{"formula": "amorphous InGaZnO4", "case": "O atom (bonded to 1 Ga and 3 Zn; to 1 Ga and 2 Zn without the defect; 2.20 Å from the defect) at an O vacancy (charge +2; the missing O was bonded to 2 In and 2 Zn; nearest metals Zn at 2.0 Å, In at 2.2 Å, In at 2.5 Å, Zn at 2.6 Å and Ga at 3.1 Å)", "xc": "DFT (r2SCAN)", "remark": "not checked against measurements; a learned potential made the glass; includes a lasting rearrangement of the glass; without the cell's charged background, about 0.2 eV higher per unit of positive charge; with the core hole its sign may differ", "initial-state O 1s binding-energy shift (relative to its element's mean in the defect-free film) [eV]": 0.61, "initial-state O 1s binding-energy shift (relative to the same atom without the defect) [eV]": 0.88}